{"formula": "tetragonal AgLi3Cl4", "sg": "I-42m, No. 121", "xc": "HSE06 hybrid DFT", "cell parameter a [Å]": 5.640, "c-axis length [Å]": 11.15, "crystallographic density Dx [g/cm^3]": 2.533, "average nearest-neighbor distance [Å]": 2.404}
{"formula": "orthorhombic PdTi martensite", "case": "+1.2% biaxial strain in the (100) plane", "xc": "HSE12", "near-Fermi-level density of states (DOS, window half-width ≈ 0.2 eV) [states/eV per atom]": 0.668, "Fermi velocity averaged over the Fermi surface [10⁵ m/s]": 4.153, "E(ε) − E(0) [meV/atom]": 3.308, "mean in-plane stress σ∥ (positive = tensile) [GPa]": 2.752}
{"formula": "tetragonal Ga2NiRhLa", "sg": "I-4m2, No. 119", "xc": "r2SCAN meta-GGA", "near-Fermi-level density of states (DOS, window half-width ≈ 0.2 eV) [states/eV per atom]": 0.679, "free-carrier plasma energy averaged over all directions [eV]": 4.311, "bare in-plane plasma frequency ωp,ab [eV]": 3.491, "unscreened plasma frequency along c [eV]": 5.601, "ρ × λ (directional average) [10⁻¹⁶ Ω m²]": 12.87, "bulk resistivity × MFP, basal plane [10⁻¹⁶ Ω m²]": 17.32}
{"formula": "tetragonal Ru2SrGeAs", "sg": "I4mm, No. 107", "case": "+3% biaxial strain in the (001) plane, other dimensions held", "xc": "HSE06 hybrid DFT", "min. optical phonon freq. at Γ (imag. as negative) [cm^-1]": 102.8}